DFT results

| Formula | Symmetry | System | Functional | Remark | Result |
|---|---|---|---|---|---|
| Hf3Ti3AuAl2 | Amm2 | - | RPBE | - | electronic DOS g(EF) 0.901 states/eV per atom |
| hexagonal Zn2SbI | P-6m2 | - | GGA-PBE | - | electronic DOS g(EF) 0.308 states/eV per atom; average electron speed at the Fermi level 6.868 10⁵ m/s |
| orthorhombic Cu5NiSn2 | Amm2 | at 10 GPa | SCAN | - | electronic DOS g(EF) 0.355 states/eV per atom |
| ThCr2Si2-type BaPd2As2 | I4/mmm | - | GGA-PBEsol | - | electronic DOS g(EF) 0.411 states/eV per atom |
| cubic VB | Fm-3m | - | LDA | - | electronic DOS g(EF) 0.263 states/eV per atom; average electron speed at the Fermi level 4.438 10⁵ m/s |
| MnFeBr4 | - | isolated sheet, +1% in-plane uniaxial strain perpendicular to the shortest lattice vector | r²SCAN | doubtful: the run may have ended in a false, metastable or unconverged electronic or spin state | electronic DOS g(EF) 0.923 states/eV per atom; near-EF spin polarization -100 %; maximum spin magnetic moment on a single atom 4.463 Bohr magnetons |
| TiSSe | C2/m | - | r²SCAN | - | electronic DOS g(EF) 0.153 states/eV per atom |
| monoclinic ZrSnSe4 | P2/m | - | PBE+D3(BJ) | - | electronic DOS g(EF) 0.249 states/eV per atom; modulus of rigidity (Hill average) 17.11 GPa; Young's modulus (Voigt–Reuss–Hill average) 44.20 GPa |